| Compound | Case | Method | Remark | Result |
|---|---|---|---|---|
| amorphous In-Ga-Zn-O (In:Ga:Zn = 5:1:3) | O atom (bonded to 3 In and 1 Zn; 2.87 Å from the defect) at an O vacancy with one H 2.4 Å away (charge -1; as H on metal; the missing O was bonded to 2 In, 1 Ga and 1 Zn; the metals nearest to the vacant site are In at 1.5 Å, In at 1.8 Å, Zn at 2.6 Å, Ga at 2.9 Å and Zn at 3.7 Å) | DFT (r2SCAN) | such values missed their lab check; a learned potential made the glass; it may ionize in a larger cell; metals trap two of the electrons, and in HSE06 such forms are almost never as stable as charge +1 | ¹⁷O quadrupole coupling C_Q (eQV_zz/h) -2.30 MHz; η (EFG) 0.60 |
| In-Ga-O in the amorphous phase (In:Ga at. ratio 3:1) | O atom (bonded to 1 In and 2 Ga at 1.81 to 2.13 Å), melt-quench model no. 8, without defects | DFT (r2SCAN) | such values missed their lab check; a learned potential made the glass | ¹⁷O quadrupole coupling C_Q (eQV_zz/h) 6.12 MHz; η (EFG) 0.24 |
| amorphous In-Ga-Zn oxide (In:Ga:Zn = 5:1:6) | O atom (bonded to 2 In and 2 Zn at 2.00 to 2.34 Å), defect-free, quenched sample 6 | HSE06 on r2SCAN geometries | such values missed their lab check; a learned potential made the glass; the sign means little, as η is near 1 | ¹⁷O quadrupole coupling C_Q (eQV_zz/h) -2.84 MHz |
| amorphous In-Ga oxide (In:Ga = 1:5) | O atom (bonded to 1 In and 2 Ga; 3.83 Å from the defect) at an O vacancy (charge 0; the missing O was bonded to 3 Ga; nearest metals Ga at 1.9 Å, Ga at 2.2 Å, Ga at 2.4 Å, Ga at 2.6 Å and Ga at 3.9 Å) | LAK on r2SCAN geometries | such values missed their lab check; a learned potential made the glass | ¹⁷O quadrupole coupling C_Q (eQV_zz/h) 4.47 MHz |
| amorphous In-Ga-Zn oxide (In:Ga:Zn = 2:1:1) | O atom (bonded to 2 In and 2 Zn; 2.67 Å from the defect) at an O vacancy with one H 2.1 Å away (charge -1; as H on metal; the missing O was bonded to 2 Ga and 1 Zn; the metals nearest to the vacant site are Ga at 1.6 Å, Zn at 1.9 Å, Ga at 1.9 Å, Ga at 2.7 Å and Zn at 3.4 Å) | LAK on r2SCAN geometries | such values missed their lab check; a learned potential made the glass; it may ionize in a larger cell; metals trap two of the electrons, and in HSE06 such forms are almost never as stable as charge +1 | ¹⁷O quadrupole coupling C_Q (eQV_zz/h) -3.16 MHz |
| low-density amorphous structure of InGaZnO₄ at 5.24 grams per cubic centimetre | O atom (bonded to 2 In, 1 Ga and 1 Zn; 2.65 Å from the defect) at an O vacancy with one H 2.5 Å away (charge -1; as H on metal; the missing O was bonded to 2 In and 2 Zn; the metals nearest to the vacant site are In at 1.7 Å, Zn at 1.8 Å, In at 2.1 Å, Zn at 2.3 Å and Ga at 3.4 Å) | HSE06 on r2SCAN geometries | such values missed their lab check; a learned potential made the glass; it may ionize in a larger cell; metals trap two of the electrons, and in HSE06 such forms are almost never as stable as charge +1; the sign means little, as η is near 1 | ¹⁷O quadrupole coupling C_Q (eQV_zz/h) -2.14 MHz |
| Ga-Zn-O in the amorphous phase (Ga:Zn at. ratio 1:1) | O atom (neighbours Ga at 1.87 Å (which has 5 O), Zn at 1.93 Å (4 O), Zn at 2.00 Å (3 O); 3.2 Å from the defect) at an O vacancy (charge 0; the missing O was bonded to 1 Ga and 3 Zn; nearest metals Zn at 1.6 Å, Zn at 1.6 Å, Zn at 1.9 Å, Ga at 2.2 Å and Ga at 3.2 Å) | LAK on r2SCAN geometries | such values missed their lab check; a learned potential made the glass | ¹⁷O quadrupole coupling C_Q (eQV_zz/h) 4.48 MHz; η (EFG) 0.56 |
| amorphous In-Ga-Zn-O (In:Ga:Zn = 3:2:1) | O atom (bonded to 1 In, 1 Ga and 1 Zn; 3.80 Å from the defect) at interstitial H (charge -1; as H on metal; nearest metals In at 1.8 Å, Ga at 2.0 Å, Zn at 2.0 Å, Ga at 2.8 Å and Ga at 3.1 Å) | HSE06 on r2SCAN geometries | such values missed their lab check; a learned potential made the glass; usually not the lowest form at this charge | ¹⁷O quadrupole coupling C_Q (eQV_zz/h) 5.98 MHz |
| amorphous In-Ga-Zn-O (In:Ga:Zn = 1:4:1) | O atom (bonded to 2 Ga and 1 Zn; 3.50 Å from the defect) at interstitial H (charge +1; as a hydroxyl; nearest metals Ga at 2.3 Å, In at 2.8 Å, Ga at 3.0 Å, Zn at 3.1 Å and Ga at 3.2 Å) | DFT (r2SCAN) | such values missed their lab check; a learned potential made the glass; includes a lasting rearrangement of the glass | ¹⁷O quadrupole coupling C_Q (eQV_zz/h) 6.27 MHz; η (EFG) 0.54 |
| amorphous Ga-Zn oxide (Ga:Zn = 2:1) | O atom (bonded to 2 Ga and 1 Zn; 3.80 Å from the defect) at an O vacancy (charge +2; the missing O was bonded to 2 Ga and 1 Zn; nearest metals Zn at 1.7 Å, Ga at 2.2 Å, Ga at 2.6 Å, Ga at 3.1 Å and Zn at 3.1 Å) | DFT (r2SCAN) | such values missed their lab check; a learned potential made the glass; includes a lasting rearrangement of the glass | ¹⁷O quadrupole coupling C_Q (eQV_zz/h) 4.81 MHz; η (EFG) 0.40 |
| amorphous Ga₂O₃ | O atom (bonded to 3 Ga; 3.62 Å from the defect) at interstitial H (charge +1; as a hydroxyl; nearest metals Ga at 2.4 Å, Ga at 2.4 Å, Ga at 2.5 Å, Ga at 2.5 Å and Ga at 2.6 Å) | LAK on r2SCAN geometries | such values missed their lab check; a learned potential made the glass | ¹⁷O quadrupole coupling C_Q (eQV_zz/h) 5.22 MHz |
| amorphous In-Ga-Zn-O (In:Ga:Zn = 3:1:1) | O atom (bonded to 2 In and 2 Ga; 3.38 Å from the defect) at an O vacancy (charge +2; the missing O was bonded to 2 In and 1 Ga; nearest metals Ga at 1.7 Å, In at 2.1 Å, In at 2.3 Å, In at 3.2 Å and Ga at 3.3 Å) | LAK on r2SCAN geometries | such values missed their lab check; a learned potential made the glass | ¹⁷O quadrupole coupling C_Q (eQV_zz/h) -2.30 MHz |
| amorphous In-Ga-Zn-O (In:Ga:Zn = 1:2:1) | O atom (bonded to 2 Ga and 1 Zn; 3.81 Å from the defect) at an O vacancy (charge +2; the missing O was bonded to 1 In, 2 Ga and 1 Zn; nearest metals In at 2.2 Å, Ga at 2.3 Å, Ga at 2.3 Å, Zn at 2.4 Å and Ga at 3.2 Å) | DFT (r2SCAN) | such values missed their lab check; a learned potential made the glass; includes a lasting rearrangement of the glass | ¹⁷O quadrupole coupling C_Q (eQV_zz/h) 5.66 MHz; η (EFG) 0.34 |
| In-Zn-O in the amorphous phase (In:Zn at. ratio 1:2) | O atom (bonded to 1 In and 3 Zn; 1.74 Å from the defect) at interstitial H (charge -1; as a hydroxyl; nearest metals Zn at 2.4 Å, Zn at 2.4 Å, Zn at 2.4 Å, Zn at 2.4 Å and In at 2.5 Å) | HSE06 on r2SCAN geometries | such values missed their lab check; a learned potential made the glass; it may ionize in a larger cell; metals trap two of the electrons, and in HSE06 such forms are almost never as stable as charge +1 | ¹⁷O quadrupole coupling C_Q (eQV_zz/h) 2.54 MHz |
| amorphous In-Ga-Zn-O (In:Ga:Zn = 1:3:6) | O atom (bonded to 2 In and 1 Zn at 1.95 to 2.13 Å), melt-quench model no. 7, without defects | DFT (r2SCAN) | such values missed their lab check; a learned potential made the glass | ¹⁷O quadrupole coupling C_Q (eQV_zz/h) 2.49 MHz; η (EFG) 0.32 |
| amorphous In-Ga-Zn oxide (In:Ga:Zn = 2:1:2) | O atom (bonded to 3 In and 1 Ga; 3.96 Å from the defect) at interstitial H (charge -1; as a hydroxyl; nearest metals In at 2.7 Å, Zn at 2.7 Å, Zn at 2.7 Å, Ga at 2.9 Å and Zn at 3.0 Å) | LAK on r2SCAN geometries | such values missed their lab check; a learned potential made the glass; metals trap two of the electrons, and in HSE06 such forms are almost never as stable as charge +1; includes a lasting rearrangement of the glass | ¹⁷O quadrupole coupling C_Q (eQV_zz/h) 2.93 MHz |
| amorphous In-Ga oxide (In:Ga = 2:1) | O atom (bonded to 1 In and 2 Ga at 1.86 to 2.01 Å), defect-free, quenched sample 6 | HSE06 on r2SCAN geometries | such values missed their lab check; a learned potential made the glass | ¹⁷O quadrupole coupling C_Q (eQV_zz/h) 4.73 MHz |
| In-Ga-O in the amorphous phase (In:Ga at. ratio 1:2) | O atom (bonded to 2 In and 2 Ga at 1.89 to 2.34 Å), melt-quench model no. 8, without defects | HSE06 on r2SCAN geometries | such values missed their lab check; a learned potential made the glass | ¹⁷O quadrupole coupling C_Q (eQV_zz/h) -3.04 MHz |
| amorphous In-Ga-Zn-O (In:Ga:Zn = 1:3:2) | O atom (of a hydroxyl; neighbours Zn at 2.01 Å (which has 4 O), In at 2.21 Å (5 O), Zn at 2.23 Å (4 O); H at 0.971 Å; 0.97 Å from the defect) at interstitial H (charge +1; as a hydroxyl; nearest metals Zn at 2.4 Å, In at 2.5 Å, Zn at 2.6 Å, Ga at 2.8 Å and Zn at 3.5 Å) | LAK on r2SCAN geometries | such values missed their lab check; a learned potential made the glass | ¹⁷O quadrupole coupling C_Q (eQV_zz/h) -6.00 MHz; η (EFG) 0.10 |
| amorphous In₂O₃ | O atom (bonded to 4 In at 2.10 to 2.23 Å), melt-quench model no. 7, without defects | DFT (r2SCAN) | such values missed their lab check; a learned potential made the glass | ¹⁷O quadrupole coupling C_Q (eQV_zz/h) 4.50 MHz; η (EFG) 0.23 |
| amorphous In-Ga oxide (In:Ga = 1:1) | O atom (bonded to 2 In and 1 Ga; 3.89 Å from the defect) at two interstitial H from a split H2 (charge 0; as one H on metal and a hydroxyl; the metals nearest to either H are In at 1.8 Å, Ga at 2.3 Å, In at 2.7 Å, In at 2.7 Å and In at 2.8 Å) | DFT (r2SCAN) | such values missed their lab check; a learned potential made the glass | ¹⁷O quadrupole coupling C_Q (eQV_zz/h) 4.47 MHz; η (EFG) 0.75 |
| In-Zn-O in the amorphous phase (In:Zn at. ratio 2:1) | O atom (bonded to 4 In at 2.10 to 2.27 Å), melt-quench model no. 6, without defects | DFT (r2SCAN) | such values missed their lab check; a learned potential made the glass | ¹⁷O quadrupole coupling C_Q (eQV_zz/h) -1.94 MHz; η (EFG) 0.83 |
| amorphous In-Ga-Zn oxide (In:Ga:Zn = 2:3:1) | O atom (bonded to 1 In and 2 Ga; 2.94 Å from the defect) at an O vacancy holding two H (charge +2; as one H on metal and a hydroxyl; the missing O was bonded to 1 In and 2 Ga; nearest metals Ga at 1.9 Å, In at 2.1 Å, Ga at 2.5 Å, In at 3.1 Å and Ga at 3.5 Å) | DFT (r2SCAN) | such values missed their lab check; a learned potential made the glass | ¹⁷O quadrupole coupling C_Q (eQV_zz/h) 6.00 MHz; η (EFG) 0.13 |
| In-Zn-O in the amorphous phase (In:Zn at. ratio 1:5) | O atom (of a hydroxyl; neighbours Zn at 2.01 Å (which has 4 O), Zn at 2.10 Å (5 O), Zn at 2.11 Å (4 O); H at 0.974 Å; 0.97 Å from the defect) at interstitial H (charge -1; as a hydroxyl; nearest metals Zn at 2.4 Å, Zn at 2.4 Å, Zn at 2.6 Å, Zn at 2.8 Å and In at 2.9 Å) | DFT (r2SCAN) | such values missed their lab check; a learned potential made the glass; it may ionize in a larger cell; metals trap two of the electrons, and in HSE06 such forms are almost never as stable as charge +1 | ¹⁷O quadrupole coupling C_Q (eQV_zz/h) -5.99 MHz; η (EFG) 0.44 |
| In-Zn-O in the amorphous phase (In:Zn at. ratio 1:1) | O atom (bonded to 2 In and 2 Zn; 3.29 Å from the defect) at interstitial H (charge -1; as H on metal; nearest metals Zn at 1.6 Å, Zn at 1.7 Å, In at 3.3 Å, Zn at 3.5 Å and In at 3.6 Å) | HSE06 on r2SCAN geometries | such values missed their lab check; a learned potential made the glass; usually not the lowest form at this charge | ¹⁷O quadrupole coupling C_Q (eQV_zz/h) 3.14 MHz |
| amorphous In-Ga-Zn-O (In:Ga:Zn = 2:1:3) | O atom (bonded to 4 Zn; 3.64 Å from the defect) at interstitial H (charge -1; as a hydroxyl; nearest metals In at 2.5 Å, In at 2.5 Å, Zn at 2.9 Å, In at 2.9 Å and Zn at 3.0 Å) | LAK on r2SCAN geometries | such values missed their lab check; a learned potential made the glass; metals trap two of the electrons, and in HSE06 such forms are almost never as stable as charge +1; includes a lasting rearrangement of the glass | ¹⁷O quadrupole coupling C_Q (eQV_zz/h) 2.60 MHz |
| Ga-Zn-O in the amorphous phase (Ga:Zn at. ratio 5:1) | O atom (bonded to 1 Ga and 2 Zn; 3.73 Å from the defect) at an O vacancy with one H 2.0 Å away (charge -1; as H on metal; the missing O was bonded to 3 Ga; the metals nearest to the vacant site are Ga at 1.2 Å, Ga at 1.5 Å, Ga at 2.9 Å, Ga at 3.3 Å and Ga at 3.5 Å) | DFT (r2SCAN) | such values missed their lab check; a learned potential made the glass; metals trap two of the electrons; includes a lasting rearrangement of the glass | ¹⁷O quadrupole coupling C_Q (eQV_zz/h) 4.21 MHz; η (EFG) 0.38 |
| amorphous In-Ga-Zn-O (In:Ga:Zn = 1:1:2) | O atom (bonded to 1 In, 1 Ga and 1 Zn; 3.45 Å from the defect) at interstitial H (charge -1; as a hydroxyl; nearest metals Ga at 2.3 Å, Zn at 2.5 Å, Ga at 2.5 Å, Ga at 2.8 Å and Zn at 3.0 Å) | LAK on r2SCAN geometries | such values missed their lab check; a learned potential made the glass; metals trap two of the electrons, and in HSE06 such forms are almost never as stable as charge +1; includes a lasting rearrangement of the glass | ¹⁷O quadrupole coupling C_Q (eQV_zz/h) 5.02 MHz |